crystal, symmetry, case, functional, remark, result
PdSnS, P213, -, DFT-PBEsol, -, bulk modulus 112 GPa
LaIr2SnGe, Cmme, -, DFT-HSE06, -, density of states within about 0.4 eV of the Fermi level 0.453 states/eV per atom
Mg4Pt2GaSi, P-6m2, -, r2SCAN+SOC, -, calculated band gap 0.0 eV
Mo2CoNi2Si4, P-3m1, "(10-10) surface, 13.0 Å film", DFT-r2SCAN, -, surface energy 1.9 J/m²
Nb2CuZn3, P6_3/mmc, -, DFT-r2SCAN, -, density of states within about 0.4 eV of the Fermi level 0.808 states/eV per atom
AgCu, R-3m, "Cd substituting for Ag (site 3 of 3), 20% Cd", DFT-r2SCAN, -, density of states within about 0.4 eV of the Fermi level 0.275 states/eV per atom
zinc orthovanadate (Zn3V2O8), R-3m, -, DFT-PBEsol, -, mean electronic relative permittivity 4.852; long-wavelength refractive index (mean over directions) 2.203; birefringence (extraordinary less ordinary index) 0.047
Ru8Ge, C2/m, -, DFT-r2SCAN, -, volume 14 Å³ per atom
LiH2N, C2/c, -, GW (G₀W₀@r2SCAN), -, calculated band gap 5.2 eV
K2NiF4-type dicalcium silicate, -, "(001) surface, 11.6 Å film", HISS, doubtful: it includes the strain energy of another functional's geometry, surface energy 0.9 J/m²
Ni3PdCu8Si4, Immm, -, PET-OMat-S (machine-learned potential), -, volume 12 Å³ per atom
VMnGa, I4mm, -, DFT-HSE06, doubtful: it includes the strain energy of another functional's geometry, energy of formation 0.3 eV per atom
CoNi5Ga2, I4/mmm, -, SCAN, -, net moment 0.4 μB per atom
Ba2Sn3S8, C2/m, "selenium replacing sulfur (site 2 of 3), 1 in 16", GAM, doubtful: it includes the strain energy of another functional's geometry, substitution energy 0.2 eV
ScFeAl5, P4/mmm, "osmium replacing iron, 1 in 4", optB88-vdW, doubtful: it includes the strain energy of another functional's geometry, substitution energy -0.4 eV
GaAl5Sb6, Pmm2, -, DFT-PBEsol, -, onset of strong absorption (10 per μm) 1.781 eV; reflectance at 589 nm 43.66 %; refractive index at 589 nm 4.688; extinction coefficient at 589 nm 0.964; refractive index at 193 nm 0.785; extinction coefficient at 193 nm 2.132